At the DFT-r2SCAN level, Mg3In11 [Immm, #71] shows an ε″ (interband, 3 eV) of 6.0 and an ε″ (interband, 5 eV) of 1.1.
According to DFT-r2SCAN, pyrite-type rhodium diselenide has an ε″ (interband, 0.5 eV) of 27, an ε″ (interband, 0.75 eV) of 26, an ε″ (interband, 1 eV) of 18, an ε″ (interband, 1.25 eV) of 12, an ε″ (interband, 1.5 eV) of 7.0 and an ε″ (interband, 2 eV) of 6.6.
According to DFT-r2SCAN, LiDySn [P6_3mc, #186] has an ε″ (interband, 3 eV) of 9.7 and an ε″ (interband, 5 eV) of 10.
According to DFT-r2SCAN, dihafnium silicide (Hf2Si) [P-62m, #189] has an ε″ (interband, 0.5 eV) of 41, an ε″ (interband, 0.75 eV) of 22, an ε″ (interband, 1 eV) of 20, an ε″ (interband, 1.25 eV) of 24, an ε″ (interband, 1.5 eV) of 32 and an ε″ (interband, 2 eV) of 28.
According to DFT-r2SCAN, Sr3Pd2Zn4 [C2/m] has an ε″ (interband, 3 eV) of 6.1 and an ε″ (interband, 5 eV) of 2.5.
According to DFT-r2SCAN, CaLa2Pt4Ga3 [P-4m2, #115] has an ε″ (interband, 0.5 eV) of 85, an ε″ (interband, 0.75 eV) of 40, an ε″ (interband, 1 eV) of 32, an ε″ (interband, 1.25 eV) of 22, an ε″ (interband, 1.5 eV) of 13 and an ε″ (interband, 2 eV) of 12.
At the DFT-r2SCAN level, Sc3Ni2Al7 [R-3m] shows an ε″ (interband, 0.5 eV) of 53, an ε″ (interband, 0.75 eV) of 28, an ε″ (interband, 1 eV) of 20, an ε″ (interband, 1.25 eV) of 19, an ε″ (interband, 1.5 eV) of 21 and an ε″ (interband, 2 eV) of 23.
At the DFT-r2SCAN level, W2Ga5 [P4/mbm, #127] shows an ε″ (interband, 3 eV) of 16 and an ε″ (interband, 5 eV) of 19.